Computed values

1. initially bare rutile TiO2(110), after adsorbing 2.6 HBr per nm², removal of one surface atom as H2O(g), 1.15 nm² cell: HSE06//r²SCAN+rVV10 (remark: not checked against measurements; an upper bound; sensitive to the slab's thickness) removal energy (at the easiest site found, with any ligands taken from the surface) 1.93 eV
2. SiO2(0001) α-quartz slab, initially clean with siloxane termination, following replacement of oxygen by fluorine (4.9 O nm⁻², 2 F for each), removal of one surface atom as SiF4(g), cell area 1.44 nm²: r²SCAN+rVV10 (remark: not checked against measurements; a rebuilt layer, which a real surface needn't reach; an upper bound) removal energy (at the easiest site found, with any ligands taken from the surface) 6.14 eV
3. HF/Ge(100) at a coverage of 4.7 HF per nm², starting from the clean p(2×2) buckled-dimer surface, removal of one surface atom as GeF2(g), cell area 1.28 nm²: RPBE//r²SCAN+rVV10 (remark: not checked against measurements; a rebuilt layer, which a real surface needn't reach; an upper bound) removal energy (at the easiest site found, with any ligands taken from the surface) 0.67 eV
4. initially unpassivated aluminum (111) surface with fluorine adsorbed to an areal density of 29.0 atoms/nm², removal of one surface atom as Al(g), cell area 0.83 nm²: RPBE//r²SCAN+rVV10 (remark: not checked against measurements; a rebuilt layer, which a real surface needn't reach; an upper bound) removal energy (at the easiest site found, with any ligands taken from the surface) 6.23 eV
5. initially unpassivated copper (100) surface with iodine adsorbed to an areal density of 7.9 atoms/nm², removal of one surface atom as Cu(g), cell area 1.01 nm²: RPBE//r²SCAN+rVV10 (remark: not checked against measurements; a rebuilt layer, which a real surface needn't reach; an upper bound) removal energy (at the easiest site found, with any ligands taken from the surface) 2.91 eV
6. Si0.5Ge0.5(100)-(2×1), with one H on each dimer atom, after adsorbing 4.9 HF per nm², removal of one surface atom as GeH2(g), 1.23 nm² cell: RPBE//r²SCAN+rVV10 (remark: not checked against measurements; a rebuilt layer, which a real surface needn't reach; an upper bound; one random arrangement of the alloy) removal energy (at the easiest site found, with any ligands taken from the surface) 1.93 eV
7. surface obtained by adsorbing 6.8 HCl per nm² on the bare (111) face of bixbyite-structured In2O3, removal of one surface atom as H2O(g), cell area 1.78 nm²: HSE06//r²SCAN+rVV10 (remark: not checked against measurements; a rebuilt layer, which a real surface needn't reach; an upper bound) removal energy (at the easiest site found, with any ligands taken from the surface) 0.52 eV
8. surface formed by adsorbing HF on bare GaAs(110) at an areal density of 6.7 nm⁻², removal of one surface atom as GaF3(g), cell area 1.35 nm²: r²SCAN+rVV10 (remark: not checked against measurements; an upper bound) removal energy (at the easiest site found, with any ligands taken from the surface) 2.83 eV
9. initially bare amorphous HfO2, after replacing 5.0 O per nm² by 2 F each, removal of one surface atom as HfF4(g), 1.20 nm² cell: HSE06//r²SCAN+rVV10 (remark: not checked against measurements; a rebuilt layer, which a real surface needn't reach; an upper bound; one patch of a glass that a learned potential made) removal energy (at the easiest site found, with any ligands taken from the surface) 2.46 eV
10. Br-substituted, OH-terminated amorphous InGaZnO4 (rearranged, 5.2 OH nm⁻² replaced), removal of one surface atom as ZnBr2(g), cell area 1.16 nm²: rev-vdW-DF2//r²SCAN+rVV10 (remark: not checked against measurements; a rebuilt layer, which a real surface needn't reach; an upper bound; one patch of a glass that a learned potential made) removal energy (at the easiest site found, with any ligands taken from the surface) 2.69 eV
11. AlN(10-10), with one F on each top Al and one H on each top N, after replacing 6.5 N per nm² by 3 F each, removal of one surface atom as AlF3(g), 0.93 nm² cell: rev-vdW-DF2//r²SCAN+rVV10 (remark: not checked against measurements; a rebuilt layer, which a real surface needn't reach; an upper bound) removal energy (at the easiest site found, with any ligands taken from the surface) 2.85 eV
12. InP(110) slab, initially bare, with Cl surface coverage of 10.9 atoms per square nanometre, removal of one surface atom as InCl3(g), cell area 1.47 nm²: RPBE//r²SCAN+rVV10 (remark: not checked against measurements; a rebuilt layer, which a real surface needn't reach; an upper bound) removal energy (at the easiest site found, with any ligands taken from the surface) 0.77 eV
13. initially bare Mo(110), after adsorbing 7.2 H per nm², removal of one surface atom as Mo(g), 0.84 nm² cell: rev-vdW-DF2//r²SCAN+rVV10 (remark: not checked against measurements; an upper bound) removal energy (at the easiest site found, with any ligands taken from the surface) 8.32 eV
14. initially bare NiAl(110), after adsorbing 8.7 Br per nm², removal of one surface atom as AlBr3(g), 0.92 nm² cell: RPBE//r²SCAN+rVV10 (remark: not checked against measurements; an upper bound) removal energy (at the easiest site found, with any ligands taken from the surface) 0.00 eV
15. Si(110), with one H on each top Si atom, after adsorbing 3.2 H per nm², removal of one surface atom as SiH2(g), 1.25 nm² cell: rev-vdW-DF2//r²SCAN+rVV10 (remark: not checked against measurements; a rebuilt layer, which a real surface needn't reach; an upper bound) removal energy (at the easiest site found, with any ligands taken from the surface) 2.74 eV
16. Al2O3 (amorphous, initially bare) after 2-for-1 substitution of Cl for O at 7.2 O sites per square nanometer, removal of one surface atom as AlCl3(g), cell area 1.11 nm²: RPBE//r²SCAN+rVV10 (remark: not checked against measurements; a rebuilt layer, which a real surface needn't reach; an upper bound; one patch of a glass that a learned potential made) removal energy (at the easiest site found, with any ligands taken from the surface) 0.27 eV